DFT results

Formula & Symmetry & Case & experiment & Functional & Remark & Result \\
\hline
hexagonal LiMg₇ & P-6m2 & zirconium substitutional on lithium (Zr_{Li}), 16.7% Zr doping & - & DFT-PBE & doubtful: differences from other cells or methods may come from unequal k-meshes, smearings or other settings & density of states within about 0.4 eV of the Fermi level 0.460 states/eV per atom \\
hexagonal Ni₂SbTe₂ & P6₃/mmc & (11-20) facet, 7.8-Å-thick slab & - & DFT-PBEsol & - & density of states within about 0.4 eV of the Fermi level 0.680 states/eV per atom \\
YSc₂N₃ & - & (110) film, around 9 Å thick, {100} surface in the parent cubic setting, substitutional In on the outermost Y sites & - & r2SCAN+D3(BJ)-ATM & - & theoretical band gap 0.9 eV \\
trigonal ordered In₀.₅Ga₀.₅As & P3m1 & (11-20) facet, 8.3-Å-thick slab & - & LAK & - & electron affinity 3.7 eV \\
orthorhombic Li₂GeO₃ & Cmc2₁ & (100) facet, 4.8-Å-thick slab & - & DFT-r2SCAN & - & electron affinity 1.9 eV \\
Na4SnO3 & P1 & neutral Na vacancy (site 4 of 4), 32-atom cell, from the pure elements & - & MS2 & doubtful: it includes the strain energy of another functional's geometry & formation energy 2.2 eV \\
trigonal Hf₃Se₄Te₂ & P-3m1 & bromine substitutional on tellurium (Br_{Te}), site fraction 1/8 & - & PET-OMat-S (machine-learned potential) & doubtful: it includes the strain energy of another functional's geometry & substitution energy -0.8 eV \\
monoclinic Mg₂Ti₃SnO₁₀ & Cm & - & - & DFT-PBE & doubtful & hole mass (harmonic mean over directions) 1.139 m_e \\
monoclinic TeSe & C2 & (100) facet, 16.7-Å-thick slab & - & DFT-PBEsol & - & mean distance to the nearest neighbour 2.596 Å; distance between the film's outermost nuclei 14.86 Å; shortest distance between two atoms 2.531 Å \\
rhombohedral Mg₅Ge & R32 & indium substitutional on magnesium (In_{Mg}) (next to 3 Ge and 9 Mg), site fraction 1/20 & - & PET-OMAD-S (machine-learned potential) & - & substitution energy -0.2 eV \\
tetragonal In₅GaN₆ & P-4m2 & - & - & SCAN & - & volume 15 Å³/atom \\
chalcopyrite CuAlTe₂ & - & magnesium substitutional on aluminum (Mg_{Al}), site fraction 1/8 & - & DFT-PBEsol & - & substitution energy -0.2 eV \\
Li & - & (11-20) film, ~8 Å thick, outermost Li replaced by Sc & - & DFT (LDA) & - & work function 3.2 eV \\
CdTe & - & - & band gap = 1.44 eV (β, 300 K) & WC & - & theoretical widest gap near the Fermi level 0.685 eV; theoretical gap between filled and empty levels 0.685 eV \\
tetragonal ordered Sn₀.₅Si₀.₅O₂ & P-42₁m & (100) facet, 6.7-Å-thick slab & - & HSE06@PBE & - & theoretical smallest direct gap 3.654 eV \\
K$_{2}$PtF$_{6}$ (potassium hexafluoroplatinate(IV)) & P$\bar{3}$m1 & Rb dopant on a K site, 1-in-12 replacement & - & HSE03 & - & theoretical widest gap near the Fermi level 4.370 eV; theoretical gap between filled and empty levels 4.370 eV \\
Cd3Al2SnO8 & Cm & - & - & revTPSS & doubtful & hole mass (harmonic mean over directions) 3.878 m_e \\
trigonal Nb₂Mn & P-3m1 & (0001) facet, 8.5-Å-thick slab & - & DFT-PBEsol & doubtful: it includes the strain energy of another functional's geometry & surface energy 2.6 J/m2 \\
ThSiO4 & I41/amd & (110) surface, 7.6 Å film & - & DFT-HSE06 & - & theoretical band gap 5.7 eV \\
trigonal Mg₆S₅Se & P3m1 & arsenic substitutional on selenium (As_{Se}), site fraction 1/4 & - & DFT-PBE & doubtful: the moment doesn't fit the electron count, so bands are partly filled on this k-mesh & net spin moment of the cell 0.778 μB; largest spin moment on one atom 0.436 μB \\
Y3InC & Pm-3m & neutral Y-on-In antisite, 35-atom cell, from the pure elements & - & DFT-r2SCAN & - & formation energy 4.0 eV \\
NiS & P-3m1 & - & - & DFT-PBE & - & density of states within about 0.4 eV of the Fermi level 0.751 states/eV per atom \\
rutile TiO₂ & P4₂/mnm & (100) facet, 9.2-Å-thick slab & TiO2 (rutile, P42/mnm): electron affinity = 4 eV & DFT-PBE & - & electron affinity 5.3 eV \\
rhombohedral ordered InAl₀.₅Ga₀.₅S₃ & R3 & - & - & HSE06@PBE & - & theoretical widest gap near the Fermi level 1.591 eV; theoretical gap between filled and empty levels 1.591 eV \\